Computed values

transition-state theory on CCSD(T)//PBE0-D3(BJ) predicts that the gas-phase reaction SiH3(CH2Ph) → SiH2 + toluene (remark: not checked against measurements) has a log10(k∞/s⁻¹) at 200 °C of -17.8, a log10(k∞/s⁻¹) at 300 °C of -12.2 and a log10(k∞/s⁻¹) at 400 °C of -8.4. transition-state theory on ωB97M(2)//PBE0-D3(BJ) gives the gas-phase reaction Lu(NEt2)3 → LuH(NEt2)2 + EtN=CHMe (remark: not checked against measurements; the saddle lies below the separated products) a log10(k∞/s⁻¹) at 200 °C of 0.7, a log10(k∞/s⁻¹) at 300 °C of 4.2 and a log10(k∞/s⁻¹) at 400 °C of 6.3. transition-state theory on CCSD(T)//PBE0-D3(BJ) predicts that the gas-phase reaction Mg(nPr)2 → MgH(nPr) + propene (remark: not checked against measurements) has a log10(k∞/s⁻¹) at 200 °C of -1.7, a log10(k∞/s⁻¹) at 300 °C of 1.0 and a log10(k∞/s⁻¹) at 400 °C of 2.8. transition-state theory on ωB97M-V//PBE0-D3(BJ) gives the gas-phase reaction InH2Cl → InH + HCl (remark: not checked against measurements) a log10(k∞/s⁻¹) at 200 °C of -7.9, a log10(k∞/s⁻¹) at 300 °C of -4.2 and a log10(k∞/s⁻¹) at 400 °C of -1.5.